* SrPtH4 (space group Immm): GGA-PBEsol me* 0.26 m0
* Ga3InSe2S2 (space group Cm): r²SCAN+D3(BJ) me* 0.16 m0
* Ba4LiCu2AgAs4 (space group Cm): TASK me* 0.25 m0
* Mg2Zn4Se4TeS (space group Cm): vdW-DF3-opt2 me* 0.13 m0
* RbVCl6 (space group Imm2): GGA-PBEsol (remark: doubtful) me* 1.78 m0
* Ca3SiS (space group Imma): HSE (remark: doubtful) me* 0.61 m0
* SrMg5SeS5 (space group P1): DFT-LDA (remark: doubtful) me* 0.41 m0
* Ba3SrPd4Te4 (space group C2): GGA-PBEsol (remark: doubtful: the gap is so narrow that the bands may be inverted) me* 0.16 m0
* SbAt3 (space group R-3), 2D form, 2 layers thick: rVV10 me* 0.20 m0
* Ag4AlGaB2S8 (space group C2): HSE me* 0.24 m0
* CaAlSiO4F (space group C2/c): r²SCAN me* 0.49 m0
* GaB2P3 (space group Imm2): HSE me* 0.31 m0